When aqueous Al-O scission with NH3 as the etching species (Al(OH)2(H2O)-OAl(OH)2(H2O) cluster for Al2O3) (3 further explicit waters, etchant at 1 mol/L, a path on which the metal first binds the new group) is calculated with ωB97M-V/SMD//B3LYP-D4 (remark: this method missed its lab check; includes the metal's uptake of water; the metal may hold too few waters; forms with a further bridge, which can be much lower, were left out), the electronic energy change from the isolated reactants to the product complex is -89.6 kJ/mol.
We ran ωB97M-V/SMD//B3LYP-D4 on the aqueous cleavage of the Si-Ge bond of SiH(OH)2-GeH3 (a cluster model of SiGe) by F⁻ with NH4⁺ (3 further explicit waters, etchant at 1 mol/L, its parts already together, associative path) (remark: this method missed its lab check) and found that its electronic energy change from the isolated reactants to the product complex is -133.9 kJ/mol.
We ran ωB97M-V/SMD//B3LYP-D4 on the aqueous cleavage of the Ge-Si bond of GeH(OH)2-SiH3 (a cluster model of SiGe) by F⁻ with NH4⁺ (3 further explicit waters, etchant at 1 mol/L, its parts already together, associative path) (remark: this method missed its lab check) and found that its electronic energy change from the isolated reactants to the product complex is -30.9 kJ/mol.
When the aqueous cleavage of the Si-Si bond of SiH(OH)-Si on an edge of a ten-atom cage cut from silicon and capped with H, as on a (100) face (a cluster model of silicon) by water (helped by H3PO4) (3 further explicit waters, etchant at 1 mol/L, associative path) is calculated with ωB97M-V/SMD//B3LYP-D4 (remark: this method missed its lab check), the electronic energy change from the isolated reactants to the product complex is -107.2 kJ/mol.
We ran ωB97M-V/SMD//B3LYP-D4 on the aqueous cleavage of the Si-B bond of SiH2(OH)-BH3⁻ (a cluster model of boron-doped silicon) by F⁻ with NH4⁺ (3 further explicit waters, etchant at 1 mol/L, its parts already together, direct path with no adduct) (remark: this method missed its lab check) and found that its electronic energy change from the isolated reactants to the product complex is -121.0 kJ/mol.
We ran ωB97M-V/SMD//B3LYP-D4 on aqueous Si-O scission with HF as the etching species (Si(OH)F2-OSiH3 cluster for SiO2) (no further explicit waters, etchant at 1 mol/L, associative path) (remark: this method missed its lab check) and found that its electronic energy change from the isolated reactants to the product complex is -34.0 kJ/mol.
We ran ωB97M-V/SMD//B3LYP-D4 on aqueous Ta-O scission with HF as the etching species (TaO(OH)2-OTaO(OH)2 cluster for Ta2O5) (6 further explicit waters, etchant at 1 mol/L, a path on which the metal first binds the new group) (remark: this method missed its lab check; includes the metal's uptake of water; the metal may hold too few waters; forms with a further bridge, which can be much lower, were left out) and found that its electronic energy change from the isolated reactants to the product complex is -184.5 kJ/mol.
We ran ωB97M-V/SMD//B3LYP-D4 on Si-Si bond cleavage in SiH(SiH3)2-SiH3 (a cluster model of silicon) by OH⁻ in aqueous solution (4 further explicit waters, etchant at 1 mol/L, associative path) (remark: this method missed its lab check) and found that its electronic energy change from the isolated reactants to the product complex is -111.0 kJ/mol.
When the aqueous cleavage of the Si-Si bond of SiF-Si at a corner of a ten-atom cage cut from silicon and capped with H, as on a (111) face (a cluster model of silicon) by NH2O⁻ (3 further explicit waters, etchant at 1 mol/L, associative path) is calculated with ωB97M-V/SMD//B3LYP-D4 (remark: this method missed its lab check), the electronic energy change from the isolated reactants to the product complex is -180.0 kJ/mol.
We ran ωB97M-V/SMD//B3LYP-D4 on the aqueous cleavage of the Si-N bond of Si(NH2)3-NH2 (a cluster model of silicon nitride) by H3PO4 (4 further explicit waters, etchant at 1 mol/L, associative path) (remark: this method missed its lab check) and found that its electronic energy change from the isolated reactants to the product complex is -218.8 kJ/mol.
We ran ωB97M-V/SMD//B3LYP-D4 on the aqueous cleavage of the Si-O bond of Si(OH)3-OH by water (helped by F⁻) (3 further explicit waters, etchant at 1 mol/L, associative path) (remark: this method missed its lab check) and found that its electronic energy change from the isolated reactants to the product complex is -61.2 kJ/mol.
When Si-O bond rupture in the Si(C2H5)(OH)2-OSiH3 model cluster by H3PO4-assisted water attack in aqueous solution, representing a low-k film or a silane monolayer (3 further explicit waters, etchant at 1 mol/L, associative path) is calculated with ωB97M-V/SMD//B3LYP-D4 (remark: this method missed its lab check), the electronic energy change from the isolated reactants to the product complex is -26.2 kJ/mol.